DFT results

With PET-OMat-S (machine-learned potential), we obtain for Fe1 Ti4 (space group I4/m) (at 6 GPa) a wavenumber of the lowest-lying optical phonon at the Brillouin zone centre (negative if imaginary) of 73.29 cm^-1.

Calculations on As2 Ca3 P1 (space group P-62m) (under uniaxial strain of +0.75% in the [0001] direction) with HSE06 yield a wavenumber of the lowest-lying optical phonon at the Brillouin zone centre (negative if imaginary) of 90.99 cm^-1.

Calculations on Al3 Ru2 (space group I4/mmm) with PET-OMat-S (machine-learned potential) yield a wavenumber of the lowest-lying optical phonon at the Brillouin zone centre (negative if imaginary) of 142.0 cm^-1.

With vdW-DF2, we obtain for Al1 Ga3 P2 Sb2 (space group R3m) a wavenumber of the lowest-lying optical phonon at the Brillouin zone centre (negative if imaginary) of 41.82 cm^-1.

Calculations on Cd1 K1 Na1 S2 (space group P2/c) (lattice fixed to that of KAgCdS2) with PBEsol yield a wavenumber of the lowest-lying optical phonon at the Brillouin zone centre (negative if imaginary) of -72.21 cm^-1, a direction-averaged optical dielectric constant of 4.595 and a static refractive index n(0) averaged over directions of 2.144.

Calculations on Be2 Se3 Te1 Zn2 (space group Pm) (+2% biaxial (100) strain at constant perpendicular cell length) with PBEsol yield a wavenumber of the lowest-lying optical phonon at the Brillouin zone centre (negative if imaginary) of 53.42 cm^-1, a direction-averaged optical dielectric constant of 7.116 and a static refractive index n(0) averaged over directions of 2.667.

Calculations on As1 Cl1 Sr2 (space group R-3m) (+3% biaxial (0001) strain at constant perpendicular cell length) with PBEsol yield a wavenumber of the lowest-lying optical phonon at the Brillouin zone centre (negative if imaginary) of 61.99 cm^-1.

With rVV10, we obtain for GeAs2S4 (space group R-3m) a wavenumber of the lowest-lying optical phonon at the Brillouin zone centre (negative if imaginary) of -87.09 cm^-1.

With PBEsol, we obtain for Cu2ZnGeTe3S (space group Cm) (+3.6% uniaxial strain along [010]) a wavenumber of the lowest-lying optical phonon at the Brillouin zone centre (negative if imaginary) of 55.94 cm^-1.

Calculations on delafossite silver gallium oxide (space group R-3m) (under +3% shear between [11-20] and [0001]) with PBEsol yield a wavenumber of the lowest-lying optical phonon at the Brillouin zone centre (negative if imaginary) of 83.06 cm^-1.

With PET-OMat-S (machine-learned potential), we obtain for Au1 Hf2 Mo1 (space group P4/mmm) a wavenumber of the lowest-lying optical phonon at the Brillouin zone centre (negative if imaginary) of 78.46 cm^-1.

Calculations on Pb5 Se3 Te2 (space group Immm) (at 4 GPa) with MACE-MPA-0 (machine-learned potential) yield a wavenumber of the lowest-lying optical phonon at the Brillouin zone centre (negative if imaginary) of 22.44 cm^-1.

Calculations on Cu2 Ge2 S1 Te3 (space group R3m) with MACE-MPA-0 (machine-learned potential) yield a wavenumber of the lowest-lying optical phonon at the Brillouin zone centre (negative if imaginary) of -75.47 cm^-1.

Calculations on Pd1 Rh1 Ti4 (space group P4/mmm) (-3% biaxial (001) strain at constant perpendicular cell length) with HSE06 yield a wavenumber of the lowest-lying optical phonon at the Brillouin zone centre (negative if imaginary) of 107.5 cm^-1.

With PBEsol+U, we obtain for cubic BaMoO3 (+3.6% biaxial (001) strain at constant perpendicular cell length) a wavenumber of the lowest-lying optical phonon at the Brillouin zone centre (negative if imaginary) of 109.9 cm^-1.

Calculations on MgHgZnCdTe4 (space group Cm) (-2% biaxial strain in the (010) plane) with r2SCAN yield a wavenumber of the lowest-lying optical phonon at the Brillouin zone centre (negative if imaginary) of 22.94 cm^-1.

With r2SCAN, we obtain for In4Al2NAs5 (space group Pm) a wavenumber of the lowest-lying optical phonon at the Brillouin zone centre (negative if imaginary) of 42.93 cm^-1.

With PET-MAD-S 1.6 (machine-learned potential), we obtain for Pt1 Sr1 Zn1 (space group P4/nmm) a wavenumber of the lowest-lying optical phonon at the Brillouin zone centre (negative if imaginary) of 70.20 cm^-1.

Calculations on HfAs2O6F2 (space group P-3m1) (on the lattice of HfP2O6F2) with r2SCAN+D3(BJ) yield a wavenumber of the lowest-lying optical phonon at the Brillouin zone centre (negative if imaginary) of -110.8 cm^-1.

Calculations on Ga1 In3 P2 Sb2 (space group R3m) ((0001)-plane biaxial strain: +1.2%) with PBEsol yield a wavenumber of the lowest-lying optical phonon at the Brillouin zone centre (negative if imaginary) of 30.05 cm^-1.

Calculations on CoSnO2 (space group P63/mmc) with PET-OMat-S (machine-learned potential) yield a wavenumber of the lowest-lying optical phonon at the Brillouin zone centre (negative if imaginary) of 17.91 cm^-1.

With PBEsol, we obtain for TiPtAl2 (space group P4/mmm) a wavenumber of the lowest-lying optical phonon at the Brillouin zone centre (negative if imaginary) of 123.5 cm^-1, a 300 K lattice-scattering resistivity in the basal plane of 25.75 uOhm cm, an e-ph resistivity at 300 K (I ∥ c) of 20.03 uOhm cm, an EPC constant λ of 0.292 and a mean free path le of conduction electrons at 300 K of 13.73 nm.

Calculations on Cu1 Mo5 (space group Cmmm) with PET-OMat-S (machine-learned potential) yield a wavenumber of the lowest-lying optical phonon at the Brillouin zone centre (negative if imaginary) of 96.26 cm^-1.

Calculations on In4SeS3 (space group Cm) with rVV10 yield a wavenumber of the lowest-lying optical phonon at the Brillouin zone centre (negative if imaginary) of 42.74 cm^-1.